| Crystal | System | Method | Remark | Result |
|---|---|---|---|---|
| V_O near the a-Al₂O₃/β-Ga₂O₃(2̄01) interface | 3.1 Å deep in a-Al₂O₃, measured from interface 1 | HISS | one site in one model; one charge is only metastable; a lower structure may be missing; the same calculation in HSE06 missed its lab check | Fermi-level position of the +2/+1 charge-state crossover above the β-Ga₂O₃ VBM 6.03 eV; Fermi-level position of the +2/0 charge-state crossover above the β-Ga₂O₃ VBM 5.60 eV |
| V_O near the a-SiO₂/β-Ga₂O₃(2̄01) interface | 3.0 Å from interface 2 on the β-Ga₂O₃ side, 4-fold Ga-coordinated site | TASK | one site in one model; a metastable level in HSE06; the same calculation in HSE06 missed its lab check | Fermi-level position of the +1/0 charge-state crossover above the β-Ga₂O₃ VBM 2.04 eV |